DFT results

- Ga2In2As3Sb [Fmm2]: MS2 (remark: doubtful: it includes the strain energy of another functional's geometry) formation energy -0.21 eV/atom
- CaCu2AgZn2 [#164]: GGA-PBEsol formation energy -0.12 eV/atom
- Nb4Rh4Sn3Sb [#215]: HSE formation energy -0.66 eV/atom
- Sr2CoAuC [#123]: HSE formation energy -0.02 eV/atom
- RbTaOI2Br2 [#5]: r2SCAN+D3(BJ) formation energy -1.76 eV/atom
- Li2BaSrP2 [#164]: rSCAN (remark: doubtful: it includes the strain energy of another functional's geometry) formation energy -1.11 eV/atom
- Sc2RuAl [#225]: RPA@r2SCAN formation energy -0.54 eV/atom
- Sc4Ru3In [#123]: r²SCAN formation energy -0.60 eV/atom
- ZrIrIn5 [#123]: GGA-PBEsol formation energy -0.24 eV/atom
- In4AlAsP4 [#160]: SOGGA formation energy -0.20 eV/atom
- Au2Zn3 [P-3m1]: PET-MAD-S 1.6 (machine-learned potential) formation energy -0.21 eV/atom
- K2SrZn2S4 [#12]: MACE-MPA-0 (machine-learned potential) formation energy -1.24 eV/atom
- CsPbCO3F [#187]: DFT-LDA (remark: doubtful: it includes the strain energy of another functional's geometry) formation energy -2.01 eV/atom
- Mo3WN2 [Pmm2]: GGA-PBEsol formation energy -0.40 eV/atom
- MgSn2S3 [P-3m1]: WC (remark: doubtful: it includes the strain energy of another functional's geometry) formation energy -0.76 eV/atom
- Mn5Pb [#65]: GGA-PBEsol formation energy 0.27 eV/atom
- Cs2ZrBr6 (cesium zirconium bromide) [#164]: PET-OMAD-S (machine-learned potential) formation energy -1.80 eV/atom [experimental value: Cs2ZrBr6 (Fm-3m): formation enthalpy -1665 kJ/mol, or -1.917 eV/atom (298 K)]
- Sc2H2IBr3 [#156]: rVV10 formation energy -1.46 eV/atom
- CaCu2Al [#166]: rev-vdW-DF2 (remark: doubtful: it includes the strain energy of another functional's geometry) formation energy -0.27 eV/atom
- SrZn2SnSi [#107]: PET-OMat-S (machine-learned potential) formation energy -0.29 eV/atom
- MgCdZnTe3 [#44]: optPBE-vdW formation energy -0.60 eV/atom
- SnSiC3 [#166]: DFT-LDA (remark: doubtful: it includes the strain energy of another functional's geometry) formation energy 0.84 eV/atom
- Sn2SiGe2 [R3m]: rev-vdW-DF2 (remark: doubtful: it includes the strain energy of another functional's geometry) formation energy 0.12 eV/atom
- Hg2Zn5S4Se3 [R3m]: GGA-PBEsol formation energy -0.56 eV/atom